Crystal, Symmetry, Case, Functional, Result
VNb4Se8, "P63/mmc, No. 194", at p = 4 GPa, GGA-PBEsol, net magnetic moment μ 0.12 μB/atom
PdPt2Ni, Pmmm, -, GGA-PBE, V/N 14.5 Å³ per atom